First-principles data

(10-11)-oriented Na9ScMo6O24 surface (R-3, No. 148) / r²SCAN / γ_surf: 0.45 J/m2
(1 1 0)-oriented LiRhGeO4 surface (Imma, No. 74) / r²SCAN / γ_surf: 1.30 J/m2
(10-17)-oriented MgNiGe2O6 surface (R3, No. 146) / r²SCAN / γ_surf: 1.29 J/m2
(01-12)-oriented Zn2ScSbO6 surface (R3, No. 146) / r²SCAN (remark: may be polar) / γ_surf: 1.53 J/m2
(4 0 1)-oriented Ti5Sn2 surface (C2/m, No. 12) / GGA-PBEsol / γ_surf: 1.74 J/m2
Al5C3N (P63/mmc), (20-21) surface / r²SCAN (remark: may be polar) / γ_surf: 2.03 J/m2
(0 1 0)-oriented wurtz-stannite Cu2ZnSiS4 surface / r2SCAN+rVV10 / γ_surf: 0.44 J/m2
(1 0 0)-oriented Na3HgBi surface (P2_1/m, No. 11) / r2SCAN+rVV10 / γ_surf: 0.40 J/m2
(20-21)-oriented CoCuAl3 surface (P3m1, No. 156), spin polarization neglected / r²SCAN / γ_surf: 1.84 J/m2
(1 0 1)-oriented Co2NiGe2 surface (Pmma, No. 51) / r²SCAN / γ_surf: 1.83 J/m2
Hf6NiAl2 (P-62m), (21-30) surface, no spin / r²SCAN / γ_surf: 2.11 J/m2
(1 0 0)-oriented MgZn4Se5 surface (I-4, No. 82) / r²SCAN / γ_surf: 0.55 J/m2
(11-23)-oriented Mn3Co3Ga2 surface (R3m, No. 160) / r²SCAN / γ_surf: 2.19 J/m2
HfZrTi2As2 (I4mm), (112) surface / r²SCAN / γ_surf: 1.73 J/m2
Ge3Te2Se (P-3m1), (10-13) surface / r2SCAN+rVV10 (remark: perhaps lowered by a distortion) / γ_surf: 0.35 J/m2
GaPSe2S2 (P222), (013) surface / r²SCAN (remark: may be polar) / γ_surf: 0.23 J/m2
(1 1 0)-oriented AgZnInSe3 surface (I-42d, No. 122) / r²SCAN / γ_surf: 0.35 J/m2
(1 0 2)-oriented Ga2BiAs surface (I-42d, No. 122) / r2SCAN+rVV10 / γ_surf: 0.65 J/m2
(10-13)-oriented SrGa12O19 surface (P6_3/mmc, No. 194) / r2SCAN+rVV10 (remark: may be polar) / γ_surf: 2.04 J/m2
Sc3RuC4 (Immm), (112) surface / r²SCAN / γ_surf: 1.69 J/m2
(1 1 0)-oriented Ag2MnSiS4 surface (I-4, No. 82) / r²SCAN / γ_surf: 0.59 J/m2
tetragonal zircon BiVO4 (I41/amd), (100) surface / r²SCAN / γ_surf: 0.38 J/m2
(0 0 1)-oriented Ti2CuSi2 surface (C2/m, No. 12) / r²SCAN / γ_surf: 1.99 J/m2
BaAl2O4 (P63), (21-30) surface / r²SCAN / γ_surf: 1.47 J/m2